Computed values

Co3Si(0001) surface (space group P63/mmc), 3.9 Å film by PBEsol => work function 5.02 eV
InAg(100) surface (space group C2/m), 11.9 Å film by r²SCAN (remark: doubtful: the cells may differ in a second way, such as a distortion that only some of them made, so their differences needn't come from the stated change) => work function 4.18 eV
Mg4P2Se (space group P4/mmm), neutral P-on-Se antisite, 28-atom cell, from the pure elements by LDA => formation energy 1.83 eV
SnSiTe, Ge substitutional on Si in a sheet, 25% Ge by PBEsol => work function 4.85 eV